First-principles data

formula	case	functional	result
complex of IrHCl2 with Al(CH3)2Cl formed when IrCl3 and AlH(CH3)2 exchange ligands in the gas phase	on the triplet surface	ωB97X-D3(BJ)	Al–Cl distance (bond formed in the reaction) 2.16 Å; Mayer bond order of the Al–Cl bond formed in the reaction 1.02
intermediate in the gas-phase ligand metathesis MoHCl3 + AlH3 → MoH2Cl2 + AlH2Cl	total spin 1, having the pre-existing bonds as well as the new ones	ωB97X-D3(BJ)	Al–Cl distance (bond formed in the reaction) 2.28 Å; Mayer bond order of the Al–Cl bond formed in the reaction 0.61
gas-phase adduct of Al(CH3O)Cl2 with CH3OH preceding protonolysis to Al(CH3O)2Cl and HCl	singlet spin state	ωB97X-D3(BJ)	length of the Al–Cl bond that is cleaved in the reaction 2.12 Å; Mayer bond order for the aluminum–chlorine bond that undergoes cleavage in the reaction 1.11; length of the H–O bond that is cleaved in the reaction 0.97 Å; Mayer bond order for the hydrogen–oxygen bond that undergoes cleavage in the reaction 0.93; Al–O distance (bond formed in the reaction) 1.91 Å; Mayer bond order of the Al–O bond formed in the reaction 0.57